Calculated properties

When Ta substituting for Ti in ScTiNi4Al2 (space group P4/mmm) (1 in 4) is calculated with BEEF-vdW, the density of states within about 0.4 eV of the Fermi level is 0.698 states/eV per atom.